At the GGA-PBE level, cubic Cs2TlScBr6 (Fm-3m, cubic) shows a crystal density of 4.068 g/cm3, an average nearest-neighbor distance ⟨dNN⟩ of 3.020 Å, a unit cell dimension a of 11.75 Å and a ⟨dNN⟩ (Sc site, 6-fold coordination) of 2.666 Å.